Simulation summary

Task: estimate the r²SCAN+rVV10 result for rocksalt-structured MgO (R-3m film in (111) orientation, strained +2% along both in-plane directions, a ≤ b ≤ c in the pseudocubic basis) (remark: this method missed its lab check; r2SCAN+rVV10 missed a lab check of how strain shifts anatase's soft mode).
Answer: soft-mode frequency ω_s in the a direction 379 cm⁻¹, soft-mode wavenumber along b 379 cm⁻¹, soft-mode frequency (E ∥ c) 379 cm⁻¹, fractional soft-mode contribution to ε_ion along a 0.33, fractional soft-mode contribution to ε_ion along b 0.33 and fraction of the c-axis ionic permittivity due to the soft mode 0.33

Q: What does rev-vdW-DF2 give for Al(N(CH3)2)2* → Al(N(CH3)2)* + N(CH3)2* on the Al/Co-terminated CoAl(110) surface (remark: this method missed its lab check)?
A: The barrier height from the adsorbed reactant to the transition state is 0.61 eV.